Computed values

rev-vdW-DF2//r²SCAN+rVV10 run on α-cristobalite SiO₂(101) at a single-silanol coverage of 4.9 groups/nm², etch step (*O)3Zr(OH) + HCl(g) → (*O)3ZrCl + H2O(g) (HCl replacing OH; Zr in place of the reacting Si atom), 1.63 nm² cell (remark: not checked against measurements) finished: E_ads of the reactant (negative if bound) = -0.49 eV